Simulation summary

The reaction O-H* + Hf(NMe2)4 → O-Hf(NMe2)3* + HNMe2 (Hf(NMe2)4 = tetrakis(dimethylamido)hafnium) at a full inhibitor layer of butanethiol (bound by BuSH → C4H9S* + H*; 0.7 per nm²) on amorphous SiO₂ after drying, with exposed, strained Si and a free OH coverage of 1.4 per nm² (in-plane cell area 1.45 nm², pressure of the gas 10 Pa) was studied in transition-state theory on HSE06-D3(BJ)//r²SCAN+rVV10 (remark: not checked against measurements; from a constrained structure, not a true saddle; one patch of a glass that a learned potential made; the slab has a lower form; with estimated vibrations), where its Arrhenius activation energy of the reaction from the adsorbed state (250 °C) equals 1.10 eV, its log10 of the rate constant of the reaction from the adsorbed state in s⁻¹ (250 °C) equals 2.5, its log10 of the reverse rate constant in s⁻¹ (250 °C) equals 1.4 and its log10 of the reaction probability per collision (250 °C) equals -2.5. one Na atom on free-standing pristine monolayer 1T-ZrS2 was studied in RPBE on r²SCAN+rVV10 geometries (remark: not checked against measurements; may not be converged), where its barrier to pass through the sheet from where it lands equals 4.26 eV.